Q: What does r2SCAN+rVV10 give for a C atom (in C4F5; bonded to 2 C and F) of reacted hexafluorobutadiene (split into C4F5 (on Ti) and F (on Ti)) on bare TiN(100) (coverage 0.86 per nm²) (remark: other products may be lower)?
A: The smallest bonded C–C distance is 1.33 Å, the longest C–C bond is 1.43 Å, the d(C–F) is 1.42 Å and the vertical distance above the highest heavy atom of the adsorbate-free surface is 2.8 Å.